Crystal; Space group; Theory; Result
Pt3NiY4; Pm; DFT-r2SCAN; bulk modulus 102 GPa
NiHf2GeSi; C2/m; DFT-r2SCAN; "optical dielectric constant (real part, 633 nm) 7.1; imaginary part of the dielectric constant at a wavelength of 633 nm 22"
TiMn2B4; Immm; DFT-r2SCAN; mean atomic volume 8.5 Å^3/atom
Sc2FeCo3; P63/mmc; DFT-r2SCAN; "local magnetic moment on Sc -0.44 Bohr magnetons; local magnetic moment on Fe 2.74 Bohr magnetons; local magnetic moment on Co 1.68 Bohr magnetons"
Sc4AuSiC2; P-6m2; DFT-r2SCAN; EF-referenced center of mass of the occupied C 2p partial DOS -2.23 eV
Pd2SrGe2; I4/mmm; DFT-r2SCAN; "ε2^inter(3 eV) 9.8; ε2^inter(5 eV) 5.6"
In3Ti4Zr; P4/mmm; DFT-r2SCAN; "principal EFG component Vzz at the Zr site -8.94 ×10²¹ V/m²; (Vxx − Vyy)/Vzz at the Zr site 0.00; magnitude of the Zr quadrupole coupling constant 38.0 MHz; highest ν_NQR(Zr) 11.4 MHz; principal EFG component Vzz at the Ti site -1.85 ×10²¹ V/m²; (Vxx − Vyy)/Vzz at the Ti site 0.41"
Cs2MnCl2F2; I4/mmm; r2SCAN+U+rVV10; energy separation to the next valence band of the same spin 0.54 eV
Ni2PdPtSn2; P4mm; DFT-r2SCAN; calculated band gap with SOC 0.00 eV
Au2Cu4La3; C2/m; DFT-r2SCAN; C46 2.8 GPa
Ni2O(PO4); Pnma; r2SCAN+U; magnetic moment per atom 0.38 Bohr magnetons per atom
Ti5Ta2Mo5; C2/m; DFT-r2SCAN; "number of 3d electrons per titanium atom in filled states 2.8; EF-referenced center of mass of the occupied Ti 3d partial DOS -1.41 eV; number of 5d electrons per tantalum atom in filled states 4.1; EF-referenced center of mass of the occupied Ta 5d partial DOS -1.77 eV; number of 4d electrons per molybdenum atom in filled states 5.4; EF-referenced center of mass of the occupied Mo 4d partial DOS -1.99 eV"
MgMnF5; P-1; r2SCAN+U; "modulus of elasticity in shear 38.2 GPa; modulus of elasticity 94.9 GPa; Poisson's ratio ν 0.24; density 3.33 g cm⁻³; K 58.4 GPa; A^U 2.3"
La4N2S3; C2/m; r2SCAN+rVV10; "electron effective mass along the b axis 0.53 m_e; electron effective mass along a direction 8° from [100] 1.5 m_e; electron effective mass in a direction tilted 8 degrees from the perpendicular to the ab plane 5.5 m_e"
Nb3Ti; P4/mmm; DFT-r2SCAN; ρλ figure of merit along the worst transport axis 6.49 ×10⁻¹⁶ Ω m²
ZrCdLi2F8; I-4; DFT-r2SCAN; mean atomic volume 11.3 Å^3/atom
C16H16NO2Ru; P-1; DFT-HSE06; "calculated direct gap Eg^dir 3.43 eV; calculated band gap with SOC 3.42 eV"
Sr2MgGa3Sn4; P-4m2; DFT-r2SCAN; "Bader volume averaged over Sr sites 22.1 Å3; Bader volume averaged over Mg sites 8.6 Å3; Bader volume averaged over Ga sites 23.4 Å3; Bader volume averaged over Sn sites 36.3 Å3"
Pd8Ge2As; C2/m; DFT-r2SCAN; "C11 193 GPa; C12 131 GPa; C13 131 GPa; C22 231 GPa; C23 160 GPa; C33 201 GPa"
Zn13V; C2/m; DFT-r2SCAN; calculated energy band gap 0.00 eV
WTbN3; P21/m; r2SCAN shifted to the HSE06 gap; "principal refractive index at 589 nm (46° from a) 2.62; nb(589 nm) 2.64; refractive index n for 589 nm light polarised at 26° to the c axis 2.80"
Cu3GeTe4; Pmn21; r2SCAN+rVV10; "closest Cu–Te contact distance 2.52 Å; closest Ge–Te contact distance 2.62 Å"
Ni3Sc2Si4; Cmce; DFT-r2SCAN; DOS at the Fermi level 0.46 per eV per atom
WP4O13; P-1; r2SCAN+rVV10; calculated energy band gap 2.38 eV
Nb5InCa10O24; P1; DFT-r2SCAN; "ΔE_hull 13 meV per atom; cohesive energy Ec 6.23 eV per atom; density 4.45 g cm⁻³"
CH3NH3InI3; Pm; r2SCAN+rVV10; "unscreened Drude plasma energy 2.80 eV; unscreened plasma energy (minimum over polarisation directions) 2.08 eV; energy of the lowest plasmon mode 1.41 eV; interband threshold energy Eib 2.12 eV; spectral width of the transmission window above the plasmon 0.71 eV; total solar absorptance of an opaque surface 72 %"
Zr2MnRb2Se6; C2/m; r2SCAN+rVV10; ⟨μ_spin(Mn)⟩ including induced moments 5 Bohr magnetons
Rh4LaO8; R-3m; DFT-r2SCAN; "magnetisation μ0M 0.065 T; spin polarisation at the Fermi level -77 %"
Fe4LaCa3O12; Pm; r2SCAN+U; "d ln M/d ln V 0.22; K 173 GPa"
Ga3Pd2Zr2; C2/m; DFT-r2SCAN; "optical dielectric constant (real part, 633 nm) -0.04; imaginary part of the dielectric constant at a wavelength of 633 nm 27"
CuAlGeSe4; I-4; DFT-r2SCAN; C16 0.1 GPa
Pd3RhLa2P4; P-4m2; DFT-r2SCAN; "optical dielectric constant (real part, 633 nm) 1.7; imaginary part of the dielectric constant at a wavelength of 633 nm 15"